First-principles data

## InGaZnO<sub>4</sub> in the amorphous state, O atom (bonded to 2 In, 1 Ga and 1 Zn; to 2 In and 1 Ga without the defect; 3.50 Å from the defect) at interstitial H (charge -1; as a hydroxyl; nearest metals Ga at 2.5 Å, In at 2.7 Å, In at 2.9 Å, In at 2.9 Å and Zn at 3.0 Å)
DFT-r2SCAN results
remark: not checked against measurements; a learned potential made the glass; it may ionize in a larger cell; metals trap two of the electrons, and in HSE06 such forms are almost never as stable as charge +1; includes a lasting rearrangement of the glass; without the cell's charged background, about 0.2 eV higher per unit of positive charge; with the core hole its sign may differ
initial-state O 1s binding-energy shift (relative to its element's mean in the defect-free film): -0.24 eV
initial-state O 1s binding-energy shift (relative to the same atom without the defect): 0.11 eV